Computed values

| Formula | System | Method | Remark | ¹⁷O quadrupole coupling C_Q (eQV_zz/h) [MHz] |
|---|---|---|---|---|
| a-InGaZnO₄ (low density, 4.75 g/cc) | O atom (bonded to 3 In and 1 Zn at 2.04 to 2.31 Å), pristine structure from quench run 7 | LAK on r2SCAN geometries | such values missed their lab check; a learned potential made the glass | 4.13 |